DFT results

At the optB86b-vdW level, TaFeTe₂ [No. 156] shows a net magnetization of 0.2 μ_B/atom.
At the DFT (PBEsol) level, the (010) face of Ag₃O₄ [No. 14] (d_slab = 4.6 Å) shows a WF of 6.4 eV.
At the r2SCAN meta-GGA level, Ni₉Ga₃BC₂ [No. 164] (remark: doubtful: the cell and its end members may not have kept one structure) shows an energy relative to the composition-weighted average of Ni₃GaC and Ni₃GaB in their Pm3̄m forms of 0.039 meV/atom.
At the r2SCAN meta-GGA level, HfZr₅C₂P₂ [No. 38] shows an average distance between Hf and its 2 nearest neighbours of 2.253 Å.
At the HSE06 hybrid DFT level, the (001) face of NaP [No. 19] (d_slab = 10.0 Å) shows a mean nearest-neighbor separation of 2.554 Å, a distance between the top and bottom atomic planes of the slab of 9.123 Å and a shortest interatomic contact of 2.230 Å.
According to mTASK, a neutral C-on-N antisite defect in HgZnC₄N₄S₄ [No. 1] (28-atom simulation cell) has a total spin moment per cell of 0.998 μ_B and a maximum spin magnetic moment on a single atom of 0.313 μ_B.
At the EAM (force field) level, TiMo₈ [No. 12] shows a K_0 of 238 GPa.
At the HSE06 hybrid DFT level, RuZnCd₅ [No. 71] shows a calculated E_gap of 0.0 eV.
At the HSE06 hybrid DFT level, the (010) face of SrCuMnSe₃ [No. 11] (d_slab = 7.8 Å) shows a WF of 4.6 eV.
According to r2SCAN+D3(BJ)-ATM, Cd substituting for Sb (site 2 of 3) in Ba2Rh3PdSb4 [C222] (1 in 12) has a near-Fermi-level density of states (DOS, window half-width ≈ 0.4 eV) of 0.614 states/eV per atom.
According to r2SCAN meta-GGA, V₂CrS₆ [No. 12] has a net magnetization of 0.5 μ_B/atom.
According to DFT (PBEsol), Sc3RuPt2 [P-3m1] has a wavenumber of the lowest-lying optical phonon at the Brillouin zone centre (negative if imaginary) of 83.96 cm^-1.
According to SevenNet-0+D3(BJ) (machine-learned potential), substitutional Ir on the Mg site in rock-salt MgSe (1 of 16 replaced) has an energy of substitution of 3.5 eV.
At the HSE06 hybrid DFT level, substitutional Sn on the Fe site in LiFeW₂O₈ [No. 15] (1 of 4 replaced) (remark: not the ground state) shows a calculated largest spacing between adjacent energy levels near the Fermi level of 2.607 eV, a calculated HOMO-LUMO energy gap ΔE_HL of 0.136 eV, a total spin moment per cell of 14 μ_B and a maximum spin magnetic moment on a single atom of 4.203 μ_B.
According to BEEF-vdW, substitutional Si on the C site (6-fold site) in Cr₃C₂ [No. 63] (1 of 12 replaced) has a near-Fermi-level density of states (DOS, window half-width ≈ 0.4 eV) of 0.850 states/eV per atom.
According to PET-OMAD-S (machine-learned potential), the (010) surface of MgHgS2 [Cm] (5.7 Å film) has a surface energy γ of 0.4 J/m^2.
At the r2SCAN+D3(BJ)-ATM level, SrInN [No. 129] shows an E_form of -0.6 eV per atom.
According to MACE-MPA-0 (machine-learned potential), NbRh5In4 [P4/mmm] has an isotropic shear modulus μ (Hill approximation) of 49.54 GPa, a polycrystalline Young's modulus (Hill) of 133.7 GPa, a C11 of 201.7 GPa, a C12 of 93.71 GPa, a C13 of 141.8 GPa and a C33 of 188.7 GPa.
At the DFT (PBEsol) level, RuCoNi [No. 25] shows a near-Fermi-level density of states (DOS, window half-width ≈ 0.4 eV) of 1.326 states/eV per atom, a spin polarisation in the vicinity of the Fermi level of -23.84 % and a maximum spin magnetic moment on a single atom of 1.589 μ_B.
At the WC level, Nb₃MoAl₂C₂ [No. 156] shows a near-Fermi-level density of states (DOS, window half-width ≈ 0.4 eV) of 0.397 states/eV per atom.
At the r2SCAN meta-GGA level, substitutional Sb on the Cr site in WCr₄Al [No. 216] (1 of 16 replaced) shows an energy of substitution of 1.7 eV.
According to r2SCAN+SOC, the (110) face of CaLaS₂ [No. 123] (d_slab = 8.6 Å) (remark: doubtful) has a near-Fermi-level density of states (DOS, window half-width ≈ 0.2 eV) of 0.329 states/eV per atom.
At the HSE06 hybrid DFT level, Cd4MnS4Se [I-4] shows a maximum spin magnetic moment on a single atom of 4.491 μ_B.
At the DFT (PBEsol) level, a neutral Cu self-interstitial in H₂CuFe₂As₂O₁₀ [No. 2] (pure-element reservoirs, 34-atom supercell) (remark: not the ground state; doubtful) shows a ΔE_f of 0.5 eV.
At the HSE06 hybrid DFT level, the (110) face of Fr₃IrF₆ [No. 225] (d_slab = 6.8 Å) (remark: doubtful: the cells may differ in a second way, such as a distortion that only some of them made, so their differences needn't come from the stated change) shows a calculated direct band gap of 2.853 eV.
At the HSE06 hybrid DFT level, Pd₃PtZnCd [No. 139] shows an average volume per atom of 15 Å³ per atom.
According to MS1, substitutional Sr on the Cs site in CsRb₃K₂As₂ [No. 156] (1 of 4 replaced) (remark: doubtful: it includes the strain energy of another functional's geometry) has an energy of substitution of -0.2 eV.
According to r2SCAN meta-GGA, the (101̄0) face of Ca₃RhIn₃Ge₂ [No. 189] (d_slab = 12.7 Å) has a surface energy γ of 0.9 J/m^2.
According to HSE06+D3(BJ), substitutional Br on the S site (site 3 of 4) in HfZrS₂Se₂ [No. 156] (1 of 12 replaced) (remark: doubtful) has a calculated largest spacing between adjacent energy levels near the Fermi level of 0.907 eV, a total spin moment per cell of 0.500 μ_B and a maximum spin magnetic moment on a single atom of 0.104 μ_B.
According to HSE06 hybrid DFT, substitutional Ni on the Ag site in AgNCO [No. 11] (1 of 8 replaced) (remark: doubtful: it includes the strain energy of another functional's geometry) has an energy of substitution of -0.3 eV.
At the r2SCAN meta-GGA level, Sr₂Au₄Zn₃Ga [No. 21] shows a near-Fermi-level density of states (DOS, window half-width ≈ 0.4 eV) of 0.396 states/eV per atom.
According to r2SCAN meta-GGA, an isolated sheet of Pd₂SeS₃ [No. 7] (thickness 1 layer) (remark: doubtful: it includes the strain energy of another functional's geometry) has an E_form of -0.3 eV per atom.